Computed values

We ran r2SCAN-D4/SMD//B3LYP-D4 with no outer waters on the aqueous conversion of [Cu(C2O4)2(H2O)]²⁻ (square pyramidal, doublet, ligand bound by 4 carboxyl O) to [Cu(C2O4)2]²⁻ (square planar, doublet, ligand bound by 4 carboxyl O) (balanced by liquid water; ligand, in any protonation state: oxalate) (remark: not checked against measurements) and found that its standard Gibbs free energy change at 25 °C is 0.2 kJ/mol. When methylsilane adsorbed on OH-terminated amorphous HfO2 (6.7 OH nm⁻²) (1.19 nm² cell, gas at 10 Pa) is calculated with transition-state theory on r2SCAN+rVV10 (remark: not checked against measurements; one patch of a glass that a learned potential made), the base-10 logarithm of the equilibrium fractional coverage of the intact adsorbate at 250 °C, without reactions is -6.4. We ran r2SCAN+rVV10 on the HfI4/TiN(100) adsorption system with a bare substrate (coverage 0.86 per nm², intact) (remark: this method missed its lab check) and found that its adsorption energy (negative if bound) is -3.92 eV. When Si substituting for Mo at the coincidence interface of tetragonal MoSi2(110) with N-terminated wurtzite AlN(000-1) (one antisite atom per 0.71 nm², matched at 4:9 surface cells, rotated by 0.1°, AlN strained by -2.8% and -3.1%) is calculated with DFT (r2SCAN) (remark: this method missed its lab check; an idealized interface, with no sites tried inside the AlN; the conductor would break within itself first; the fracture surfaces are metastable; includes a transfer of charge that parted faces wouldn't have), the work-of-separation change per antisite atom, Rice–Wang, AlN fracture surface (embrittling if negative) is -5.17 eV and the ΔW_sep, antisite on the AlN fracture surface, per unit area is -1.17 J m⁻².